DFT results

compound & space group & system & theory & remark & result \\
\hline
W₂Mo₂S₅Se₃ & Cm & In replacing Mo (In_Mo) (next to 5 S and 1 Se), 1 of 4 replaced & DFT-PBEsol & doubtful & net magnetic moment of the simulation cell (spin only) 0.158 μ_B; maximum atom-resolved spin moment 0.053 μ_B \\
PtS2 & P-3m1 & sheet, 1 layer & rev-vdW-DF2 & - & conduction band minimum below the vacuum level 4.62 eV \\
Cu₃O₄ & Fd3̄m & - & SevenNet-0 (machine-learned potential) & - & cell volume per atom 10.3 Å³/atom \\
SrZrAs2 & R-3m & neutral Zr-on-Sr antisite, 28-atom cell, from the pure elements & PBE+rVV10L & doubtful: it includes the strain energy of another functional's geometry & defect formation energy 0.59 eV \\